Calculations on (111) cleavage through a layer of substitutional As on Rh sites in Rh (space group Fm-3m, #225) (Γ_As = 4.0 nm⁻² (1 per 4 primitive 2D cells), cell charge q = 0, cleaved between atomic planes spaced by 2.19 Å) with PBEsol on rescaled r²SCAN geometries (remark: the same calculation in r2SCAN missed its lab check) yield a change in the relaxed work of separation per As atom (its segregation energy from the crystal to the new surface, negative if it embrittles) of -1.33 eV and a relative change in the relaxed work of separation (from the pure crystal's) of -17.5 %.